Calculated properties

NbPt₃S₈ (niobium platinum sulfide) (P3̄m1, #164) by r2SCAN+D3(BJ) (remark: doubtful: the cell and its end members may not have kept one structure) => E_mix (ref. PtS₂ and NbS₂, both P3̄m1) 107.4 meV atom⁻¹